Simulation summary

LAK on r²SCAN geometries predicts that AlN (P63mc) with Se on 2.78% of the N sites (1.3×10²¹ cm⁻³) (periodic array of neutral dopants, at the undoped r2SCAN lattice, site symmetry m, no spin-orbit coupling) (remark: not checked against measurements) has a Se character of the CBM of 0.9 % and a conduction band edge spin splitting (minority minus majority) of -0.122 eV.